Simulation summary

crystal; system; theory; remark; result
bare Ru(0001) slab; "reaction [C5H5N]* + Ru(PhEt)(Et-chd) → [C5H5N]Ru(PhEt)* + Et-chd (Ru(PhEt)(Et-chd) = (1-ethyl-1,4-cyclohexadiene)(ethylbenzene)ruthenium) at a full inhibitor layer of pyridine (bound by pyridine → pyridine*; 2.5 per nm²), less one molecule per cell,, 1.57 nm² cell, gas at 10 Pa"; transition-state theory on rev-vdW-DF2//r²SCAN+rVV10; "not checked against measurements; a spectator ligand has slipped on or left its metal; from a constrained structure, not a true saddle; its electronic state is in doubt; with estimated vibrations"; "log10 of the site-normalized net reaction rate in s⁻¹ at 150 °C, with competing channels neglected -13.7; log10 of the site-normalized net reaction rate in s⁻¹ at 250 °C, with competing channels neglected -10.3; log10 of the site-normalized net reaction rate in s⁻¹ at 350 °C, with competing channels neglected -8.9"
amorphous Si3N4 with 4.3 NH2 and 4.3 NH per nm²; "reaction [C5H7O2]* + HfCp(OMe)3 → OMe* + [C5H7O2]Hf(C5H5)(OMe)2 (HfCp(OMe)3 = (cyclopentadienyl)trimethoxohafnium) at a full inhibitor layer of acetylacetone (enol) (bound by Hacac + NH2* → C5H7O2* + NH3; 3.4 per nm²), less one molecule per cell,, 1.16 nm² cell, gas at 10 Pa"; transition-state theory on optB88-vdW//r²SCAN+rVV10; "not checked against measurements; an unconfirmed saddle; its edge-sharing tetrahedra may be unusually reactive; one patch of a glass that a learned potential made; the slab has a lower form; with estimated vibrations"; "log10 of the site-normalized net reaction rate in s⁻¹ at 150 °C, with competing channels neglected -26.3; log10 of the site-normalized net reaction rate in s⁻¹ at 250 °C, with competing channels neglected -22.4; log10 of the site-normalized net reaction rate in s⁻¹ at 350 °C, with competing channels neglected -19.7"
amorphous SiO2 with 4.1 OH per 100 Å² of surface; "reaction O-[C4H12NSi]* + WCl5 → O-WCl4* + [C4H12NSi]Cl at a full inhibitor layer of bis(dimethylamino)dimethylsilane (bound by SiMe2(NMe2)2 + H* → SiC4H12N* + C2H7N; 2.1 per nm²), 1.45 nm² cell, gas at 10 Pa"; transition-state theory on r²SCAN+rVV10; "not checked against measurements; one patch of a glass that a learned potential made; the slab has a lower form; with estimated vibrations"; "log10 of the site-normalized net reaction rate in s⁻¹ at 250 °C, with competing channels neglected -19.3; log10 of the site-normalized net reaction rate in s⁻¹ at 400 °C, with competing channels neglected -15.1; log10 of the site-normalized net reaction rate in s⁻¹ at 550 °C, with competing channels neglected -12.3"
amorphous HfO2 with 6.7 OH per 100 Å² of surface; "reaction [C2H5O]* + HfCl4 → Cl* + [C2H5O]HfCl3 at a full inhibitor layer of ethanol (bound by EtOH + OH* → C2H5O* + H2O; 5.9 per nm²), less one molecule per cell,, 1.19 nm² cell, gas at 10 Pa"; transition-state theory on HSE06-D3(BJ)//r²SCAN+rVV10; "not checked against measurements; from a constrained structure, not a true saddle; in the adsorbed product the ligand only bridges to the surface; one patch of a glass that a learned potential made; the separated products may be too high; the top may be a constrained point on the way into the layer; with estimated vibrations"; "log10 of the site-normalized net reaction rate in s⁻¹ at 150 °C, with competing channels neglected 4.2; log10 of the site-normalized net reaction rate in s⁻¹ at 250 °C, with competing channels neglected 4.1; log10 of the site-normalized net reaction rate in s⁻¹ at 350 °C, with competing channels neglected 3.9"
amorphous Ta2O5 with 4.7 OH per 100 Å² of surface; "reaction C5H7O2* + H2 → Hacac + H* at a full inhibitor layer of acetylacetone (enol) (bound by Hacac + OH* → C5H7O2* + H2O; 3.1 per nm²), 1.27 nm² cell, gas at 10 Pa"; transition-state theory on rev-vdW-DF2//r²SCAN+rVV10; "r2SCAN+rVV10 missed its lab check on layers' densities and losses; one patch of a glass that a learned potential made; the loss may only thin the layer; the slab has a lower form"; "log10 of the site-normalized net reaction rate in s⁻¹ at 150 °C, with competing channels neglected -14.3; log10 of the site-normalized net reaction rate in s⁻¹ at 250 °C, with competing channels neglected -9.9; log10 of the site-normalized net reaction rate in s⁻¹ at 350 °C, with competing channels neglected -7.1; log10 of the site-normalized net reaction rate in s⁻¹ at 450 °C, with competing channels neglected -5.4"
bare W(110); "reaction MoCl5 → MoCl4* + Cl* at a full inhibitor layer of tris(dimethylamino)(methyl)silane (bound by SiMe(NMe2)3 → SiC5H15N2* + C2H6N*; 1.3 per nm²), less one molecule per cell,, 1.48 nm² cell, gas at 10 Pa"; transition-state theory on optB88-vdW//r²SCAN+rVV10; "not checked against measurements; other bonds change too; the product can fall back, so it assumes a further step that takes 1 s; with estimated vibrations"; "log10 of the site-normalized net reaction rate in s⁻¹ at 250 °C, with competing channels neglected 1.3; log10 of the site-normalized net reaction rate in s⁻¹ at 400 °C, with competing channels neglected 1.2; log10 of the site-normalized net reaction rate in s⁻¹ at 550 °C, with competing channels neglected 1.2"
clean (100) surface of TiN; "reaction [C4H9S]* + MoOCl4 → Cl* + [C4H9S]MoOCl3* at a full inhibitor layer of butanethiol (bound by BuSH → C4H9S* + ½ H2; 5.6 per nm²), less one molecule per cell,, 1.78 nm² cell, gas at 10 Pa"; transition-state theory on rev-vdW-DF2//r²SCAN+rVV10; "not checked against measurements; from a constrained structure, not a true saddle; in the adsorbed product the ligand only bridges to the surface; other bonds change too; the adsorbed precursor is ionized, so this holds only at about one per cell; the product can fall back, so it assumes a further step that takes 1 s; the reference layer relaxed to a lower form; the top may be a constrained point on the way into the layer; with estimated vibrations"; "log10 of the site-normalized net reaction rate in s⁻¹ at 250 °C, with competing channels neglected -5.2; log10 of the site-normalized net reaction rate in s⁻¹ at 400 °C, with competing channels neglected -7.3; log10 of the site-normalized net reaction rate in s⁻¹ at 550 °C, with competing channels neglected -8.6"
Al2O3 (amorphous, 7.2 OH/nm²) with the adsorbate from Ru(dmbd)(CO)3 → Ru(dmbd)(CO)2* + CO; reaction Ru(dmbd)(CO)2* + H2 → Ru(dmbd)(CO)(H2)* + CO (with the co-reactant's H-H bond parted), 1.11 nm² cell, gas at 10 Pa; transition-state theory on ωB97M-V//r²SCAN+rVV10; "not checked against measurements; one patch of a glass that a learned potential made; the slab has a lower form; with estimated vibrations"; "log10 of the site-normalized net reaction rate in s⁻¹ at 150 °C, with competing channels neglected -14.2; log10 of the site-normalized net reaction rate in s⁻¹ at 250 °C, with competing channels neglected -11.0; log10 of the site-normalized net reaction rate in s⁻¹ at 350 °C, with competing channels neglected -8.8; log10 of the site-normalized net reaction rate in s⁻¹ at 450 °C, with competing channels neglected -7.2"
bare Cu(111) slab; "reaction [C4H10O3P]* + MoO2Cl2 → Cl* + [C4H10O3P]MoO2Cl* at a full inhibitor layer of butylphosphonic acid (bound by BuPO3H2 → PC4H10O3* + ½ H2; 5.4 per nm²), 1.48 nm² cell, gas at 10 Pa"; transition-state theory on rev-vdW-DF2//r²SCAN+rVV10; "not checked against measurements; a chelated product may be lower; a higher saddle may lie on the way; from a constrained structure, not a true saddle; the product can fall back, so it assumes a further step that takes 1 s; the top may be a constrained point on the way into the layer; with estimated vibrations"; "log10 of the site-normalized net reaction rate in s⁻¹ at 250 °C, with competing channels neglected -13.9; log10 of the site-normalized net reaction rate in s⁻¹ at 400 °C, with competing channels neglected -12.4; log10 of the site-normalized net reaction rate in s⁻¹ at 550 °C, with competing channels neglected -12.4"
Si0.5Ge0.5(100), with OH on each dimer's Si and H on its Ge, on alternate sides of the row; reaction Ge-H* + BuSH → Ge-SBu* + H2 (BuSH = butanethiol), 1.22 nm² cell, gas at 10 Pa; transition-state theory on HSE06-D3(BJ)//r²SCAN+rVV10; "r2SCAN+rVV10 missed its lab check on sticking probabilities; one random arrangement of the alloy; with estimated vibrations"; "log10 of the site-normalized net reaction rate in s⁻¹ at 150 °C, with competing channels neglected -13.1; log10 of the site-normalized net reaction rate in s⁻¹ at 250 °C, with competing channels neglected -10.8; log10 of the site-normalized net reaction rate in s⁻¹ at 350 °C, with competing channels neglected -9.2; log10 of the site-normalized net reaction rate in s⁻¹ at 450 °C, with competing channels neglected -8.1"
bare Mo(110) slab; "reaction [C5H7O2]* + Mo(PhEt)2 → [C5H7O2]Mo(PhEt)* + PhEt (Mo(PhEt)2 = bis(ethylbenzene)molybdenum) at a full inhibitor layer of acetylacetone (enol) (bound by Hacac → C5H7O2* + ½ H2; 3.3 per nm²), less one molecule per cell,, 1.54 nm² cell, gas at 10 Pa"; transition-state theory on optB88-vdW//r²SCAN+rVV10; "not checked against measurements; a spectator ligand has slipped on or left its metal; an upper limit; assumes that the by-product leaves freely; from a constrained structure, not a true saddle; the final products' energy is unknown; with estimated vibrations"; "log10 of the site-normalized net reaction rate in s⁻¹ at 150 °C, with competing channels neglected -10.7; log10 of the site-normalized net reaction rate in s⁻¹ at 250 °C, with competing channels neglected -9.1; log10 of the site-normalized net reaction rate in s⁻¹ at 350 °C, with competing channels neglected -7.9"